First-principles data

| formula | space group | case | functional | magnetic moment per atom [μ_B/atom] |
|---|---|---|---|---|
| trigonal Al2Fe3Ge | P-3m1 | lattice fixed to that of Fe3Al2Si | LDA | 0.16 |